Simulation summary

PBEsol, harmonic predicts that hexagonal Mg6PtCd2 in P-62m has a lowest non-acoustic phonon frequency at Γ using the PBEsol functional (negative values denote imaginary modes) of 57 cm⁻¹, a highest zone-centre vibrational frequency in PBEsol neglecting LO–TO splitting of 266 cm⁻¹, a lowest phonon frequency at cell-doubling q-points (PBEsol, negative if imaginary) of -10 cm⁻¹ and an upper edge of the PBEsol phonon spectrum of 271 cm⁻¹.